Simulation summary

[r2SCAN+rVV10] wurtzite Al0.67Sc0.33N(0001) thin-film capacitor with its top and bottom Pt(111) electrodes shorted together, 8 cation planes thick, ordered alloy with zigzag chains of the rarer cation, at +1% biaxial strain, fcc Pt strained to fit the film, abrupt single-domain model (remark: the same calculation in HSE06 missed its lab check): Schottky barrier for electrons ΦBn (P away from the contact) = 1.74 eV, n-type SBH (polarization into the interface) = 1.94 eV, hole SBH at the interface on the tail side of the polarization vector = 1.33 eV, Schottky barrier for holes ΦBp (P toward the contact) = 1.13 eV
[PBE0-D3(BJ)/SMD//B3LYP-D4] Si-N cleavage reaction in the SiN_x wet etch by aqueous HF (model cluster Si(NH2)2(OH)-N(SiH3)2), microsolvated by 3 extra waters, 1 mol/L etchant, associative route (remark: this method missed its lab check; the change with temperature is unreliable; probably overstates the barrier, as another protonated group would leave first; another path, with a much lower barrier, may be taken instead; ωB97M-V's Si-N barriers are far below those from measured etch rates): per-bond log10 TST rate (rate in s⁻¹) for 1 M etchant at T = 80 °C = 2.5
[RPBE//r2SCAN+rVV10] clean InN(0001) surface with indium adatoms in a (2×2) arrangement, neutral O atom on N's site, 1.30 nm² surface cell (remark: r2SCAN+rVV10 missed its lab check; the polar slab has an unscreened field): energy change on moving the atom from the sixth layer to the second layer = -0.63 eV, fourth-layer segregation energy, referenced to the sixth layer, negative if favourable = -0.07 eV
[r2SCAN + Boltzmann transport with a constant mean free path] HfOsP in P-62m, r2SCAN-relaxed structure (remark: not checked against measurements): transverse orbital magnetoresistance Δρ/ρ at Bλ = 100 T nm (averaged over three axes) = 2.6 %, transverse orbital magnetoresistance Δρ/ρ at Bλ = 1000 T nm (averaged over three axes) = 61 %, orbital Δρ∥/ρ0 averaged over three axes at Bℓ = 100 T·nm = 1.3 %, orbital Δρ∥/ρ0 averaged over three axes at Bℓ = 1000 T·nm = 28 %
[rev-vdW-DF2] adsorbed Fe monomer on graphene, adsorption only, no surface reaction (remark: the same calculation in r2SCAN+rVV10 missed its lab check): adatom binding energy Eb, free-atom reference (positive = bound) = 0.86 eV
[transition-state theory on r2SCAN+rVV10] Si(100)-(2×1), with one Cl on each dimer atom, etch step (*Si)2(*SiCl)Si• + C2F6(g) → (*Si)2(*SiCl)SiF + CF3(CF2)(g) (the dangling bond taking F from C2F6), 1.18 nm² cell (remark: this method missed its lab check on barriers; semilocal DFT tends to lower or remove radicals' barriers): log10 of the rate per vacant site in s⁻¹ for barrier crossing from the gas phase, 1 Torr and 25 °C = -10.7, log10 of the rate per vacant site in s⁻¹ for barrier crossing from the gas phase, 1 Torr and 250 °C = -5.1, log10 of the rate per vacant site in s⁻¹ for barrier crossing from the gas phase, 1 Torr and 600 °C = -1.8, base-10 logarithm of the forward rate constant in s⁻¹ at 25 °C, with the adsorbed state as the initial state = -3.1, base-10 logarithm of the forward rate constant in s⁻¹ at 250 °C, with the adsorbed state as the initial state = 3.8, base-10 logarithm of the forward rate constant in s⁻¹ at 600 °C, with the adsorbed state as the initial state = 7.6
[hybrid DFT (HSE06)] β-silicon nitride, Ir in an interstitial position (Ir_i), total magnetic moment 1 μB for q = -2 and 0 μB for q = -3, metastable configuration at q = -2 (remark: one charge is never the lowest (negative U)): trap level Et − Ev (-2/-3) = 3.81 eV, trap depth Ec − Et (-2/-3) = 1.96 eV
[rev-vdW-DF2] F-transfer step from adsorbed Al(CH3)3F to the Ru(0001) surface, Al(CH3)3F* → Al(CH3)3* + F* (remark: this method puts whole depositions too far uphill; a bond is so stretched that an adsorbate may be little more than its pieces; a pose with a barely broken bond is lower): surface reaction energy ΔE, each adsorbate in its own cell = 1.46 eV
[DFT (r2SCAN)] Si at the coincidence interface of Al(111) with Ti-terminated TiN(111), one solute atom per 0.90 nm², matched at 13:12 surface cells, rotated by 16.1°, TiN strained by -1.7% and -1.7% (remark: this method missed its lab check; an idealized interface, with no sites tried inside the TiN; the fracture surfaces are metastable; the conductor would break within itself first): Rice-Wang change in cleavage work per impurity atom (negative when embrittling), impurity left on the TiN side of the cleaved interface = -0.34 eV, W_sep(segregated) − W_sep(clean) per unit area, solute on the TiN fracture surface = -0.06 J/m2
[HISS] an O vacancy in amorphous InGaZnO4 (cooled at 3 K/ps), 168-atom sample no. 8, Fermi level at the conduction band minimum, against ½O2 (remark: a learned potential made the glass; not checked against measurements): lowest defect formation energy over all sites, charge state 0 = 2.94 eV
[DFT (r2SCAN)] charge-compensated Mg-doped tetragonal Hf0.5Zr0.5O2 (P42/nmc) with Mg on 3.12% of cation sites and vacancies on 1.56% of O sites, polar-phase (111) in-plane lattice, ε∥ = +3%, this phase in its lowest-energy epitaxial orientation, single quasirandom Zr16Hf15MgO63 supercell (remark: not checked against measurements; the tetragonal cell is distorted, and is tetragonal only on average): ε∞ (mean) = 4.76
[harmonic transition-state theory on r2SCAN+rVV10//rev-vdW-DF2] elementary step Si3H8(ads) + I(ads) → SiH3SiH2SiH2(ads) + HI(ads) on the Si-terminated (10-12) surface of TaSi2 (remark: the same calculation in rev-vdW-DF2 missed its lab check on barriers; only an estimate, as no saddle converged): log10(k_rev/s⁻¹) at 300 °C, per site at unit coverages = 10.3
[CCSD(T)//PBE0-D3(BJ)] gas-phase reaction Mg(vinyl)2 → Mg(vinyl) + vinyl (remark: not checked against measurements): bond dissociation enthalpy at 298 K = 301.1 kJ mol⁻¹
[rev-vdW-DF2] Si substituting for one Al atom at a depth of 4.4 Å in Al/Ir-terminated IrAl(110): z(Si) − z(top atoms of clean surface) = -4.39 angstrom, off-center displacement of Si = 0.01 angstrom, Si–Ir NN distance = 2.47 angstrom, Si Bader charge = 1.19 e, largest atomic displacement in the host lattice = 0.06 angstrom
[r2SCAN+rVV10] wurtzite GaN alloyed with Ca and Ti at 4.17% and 4.17% of the cation sites, respectively, zero pressure, one Ga44Ca2Ti2N48 SQS, single-domain state (remark: not checked against measurements): stiffness tensor element c11 = 333 GPa, stiffness tensor element c12 = 136 GPa, stiffness tensor element c13 = 106 GPa, stiffness tensor element c33 = 354 GPa, stiffness tensor element c44 = 88 GPa
[DFT (PBEsol)] alpha-niobium subcarbide in Pnma, relaxed using the r2SCAN functional, b the shortest axis and a the longest: Fermi velocity averaged over the Fermi surface = 3.45 ×10⁵ m/s
[DFT-LDA] Ca-doped polar orthorhombic ZrO2 (Pca2₁) with Ca on 9.38% of cation sites and charge-compensating vacancies on 4.69% of O sites, unstressed, disorder represented by a single Zr29Ca3O61 quasirandom cell (remark: not checked against measurements; the polar phase is strongly distorted): calculated energy gap (counting any defect levels) = 3.48 eV
[rev-vdW-DF2//r2SCAN+rVV10] bare Cu(110) following fluorine adsorption, 8.4 × 10¹⁴ cm⁻² F added, 0.72 nm² surface cell (remark: r2SCAN+rVV10 missed its lab check on level shifts): φ = 7.15 eV, ΔΦ relative to the unmodified surface = 2.42 eV
[HSE06 on r2SCAN geometries] aluminum antimonide in F-43m, (111) CTB, rotation twin, +2% biaxial in-plane strain (tension positive): potential energy offset for electrons across the fault, cation-face side minus anion-face side = 0.009 eV
[DFT (r2SCAN)] molybdenum phosphide in P-6m2, substrate-free layer, 1.75 nm thick, parallel to the (0001) plane, 11 atomic layers, Mo-terminated on both sides, ordered F adlayer of 5.5 atoms/nm² on the top surface: perpendicular offset Δz of F above the highest-lying atom of the film = 1.47 angstrom, d_min(F_ads–Mo) = 2.27 angstrom
[r2SCAN-D4/SMD//B3LYP-D4] the aqueous reaction H2O + SiH(OH)(GeH3)(SiH3) → Si(OH)2(GeH3)(SiH3) + H2, undissociated molecules at 1 mol/L in pure water, no explicit solvent (remark: checked against only a few measurements): ΔG_rxn at 25 °C = -78.7 kJ mol⁻¹
[r2SCAN+rVV10] tetragonal polymorph of Hf0.5Zr0.5O2 (P42/nmc) with silicon replacing 6.25% of the host cations, polar-phase (111) in-plane lattice, ε∥ = -2%, this phase in its lowest-energy epitaxial orientation, single quasirandom Hf15Zr15Si2O64 supercell (remark: the tetragonal cell is distorted, and is tetragonal only on average): volume per cation site = 33.34 Å³, average biaxial film stress σf (compressive negative) = -0.2 GPa
[hybrid DFT (HSE06)] interstitial hydrogen in amorphous gallium zinc oxide (Ga:Zn = 1:5) (remark: a learned potential made the glass; not checked against measurements; the RPA puts such levels lower in energy): σ[ε(+1/-1)] over sites (q = -1: hydride only) = 0.21 eV
[DFT-LDA] 5-layer stack of WS2 in AbA BcB CbC BaB AcA stacking, site letters run upward through the stack, cations lowercase and anions uppercase (remark: not checked against measurements): difference in mean electrostatic potential at the atomic sites (layer 2 minus layer 1, counted from the bottom) = -66.6 mV, difference in mean electrostatic potential at the atomic sites (layer 3 minus layer 2, counted from the bottom) = -0.9 mV, difference in mean electrostatic potential at the atomic sites (layer 4 minus layer 3, counted from the bottom) = -77.6 mV, difference in mean electrostatic potential at the atomic sites (layer 5 minus layer 4, counted from the bottom) = -90.8 mV